formula; symmetry; case; method; remark; result
ClCsMn₂O₇V₂; Pma2; (001) facet, outermost layer Mn, subsurface Cl, from the bulk band edges; HSE; -; ionization energy 5.76 eV
Zr2Pt2GaSb; I-42d; Ga vacancy; r2SCAN with HSE06 band edges; further charges may be stable; "number of unpaired spins in charge state 0 3; number of unpaired spins in charge state -1 2; number of unpaired spins in charge state -2 1; number of unpaired spins in charge state -3 0.00"
BaCoNd₂S₅; I4/mcm; (001) facet, outermost layer half a plane of S, subsurface BaCo and, on the other side, outermost layer half a plane of S, subsurface Nd₂S; r²SCAN; -; "averaged surface energy E_surf 0.78 J m-2; E − E_VBM of occupied surface states 0.28 eV; average isotropic surface stress (positive = tensile) 0.1 N/m"
α-quartz SiO2; P3221; As on Si's site; r²SCAN; -; (+1/−1) CTL above the VBM 3.46 eV
Ba6Mg7F26; Immm; (123) surface, ending in F over 2 F, F, 2 F, MgF5, Mg and Ba3Mg2F2, from the bulk band edges; r²SCAN; -; ionization energy 8.48 eV
Te₂W; Pmn2₁; isolated Mn impurity; r2SCAN+rVV10; "it replaces W; with a chemical potential of -0.34 eV for the replaced atom"; E_sol relative to the pure solute element -0.32 eV
AlBiIrO₆; P3̄1c; (101̄0) facet, outermost layer Al (out of AlIr), subsurface half a plane of O, half a plane of O, Ir (out of AlIr) and Bi₂O₄; r²SCAN; -; electron work function 6.19 eV
YCuTeS; P21/c; F on Te's site; r2SCAN with HSE06 band edges; -; "(+1/−1) CTL above the VBM 0.96 eV; (+1/−1) CTL below the CBM 0.17 eV"